First-principles data

Task: estimate the DFT-r2SCAN result for a (100) film of Au3Ag8 (about 9 Å thick ({510} on the underlying cubic axes)).
Answer: density of states within about 0.2 eV of the Fermi level 0.277 states/eV per atom